{"formula": "(001)-(2×1) surface of Ge, clean away from the reaction site", "case": "reaction I* + H* → HI(g) (recombinative desorption) at neighbouring atoms of two dimers in one row (Ge-I and Sn-H), periodic surface cell, 2.56 nm²", "xc": "HSE06-D3(BJ)//r²SCAN+rVV10", "remark": "not checked against measurements", "reaction energy to the separated products [eV]": 1.77}